DFT results

compound	symmetry	system	functional	remark	result
barium chromium oxide BaCr2O5	Pmmn	-	DFT-r2SCAN	-	longitudinal speed of sound in a polycrystal 5.173 km/s; transverse speed of sound in a polycrystal 2.906 km/s; elastic Debye temperature 398.8 K
Ru3NiAl4 intermetallic	Cmmm	-	SCAN	-	computed band gap 0.00 eV
Hg2Zn3Se2STe2	P1	P1 order with 54% unlike pairs	DFT-PBEsol	-	energy of formation -0.39 eV/atom
CdIn4P4S	R3m	-	PET-OMat-S (machine-learned potential)	without LO-TO splitting	top optical phonon 318 cm-1